Calculated properties

2H-MoS2 (P63/mmc), Pb on Mo's site; HSE; minimum Pb–S interatomic distance in charge state 0 2.58 Å; Pb off-site displacement, q = 0 0.05 Å; minimum Pb–S interatomic distance in charge state -1 2.56 Å; Pb off-site displacement, q = -1 0.07 Å; minimum Pb–S interatomic distance in charge state -2 2.56 Å; Pb off-site displacement, q = -2 0.08 Å